Simulation summary

Task: estimate the HSE06 on r²SCAN geometries result for a Ga atom (bonded to 4 O; 3.44 Å from the defect) at an O vacancy holding one H (charge -1; as H on metal; the missing O was bonded to 3 Ga; nearest metals Ga at 1.5 Å, Ga at 1.8 Å, Ga at 2.2 Å, Ga at 3.3 Å and Ga at 3.4 Å) in amorphous Ga2O3 (remark: such values missed their lab check; a learned potential made the glass; metals trap two of the electrons; the sign means little, as η is near 1).
Answer: quadrupole interaction constant C_Q of the ⁷¹Ga nucleus -19.3 MHz

Task: estimate the RPBE//r²SCAN+rVV10 result for the reaction O(surface) + 1/2 S2(g) → S(surface) + 1/2 O2(g) on initially bare α-Al2O3(1-102), after replacing 6.6 O per nm² by S (surface area of 1.22 nm² per cell) (remark: not checked against measurements; a rebuilt layer, which a real surface needn't reach).
Answer: mean reaction energy between zero coverage and this coverage 2.00 eV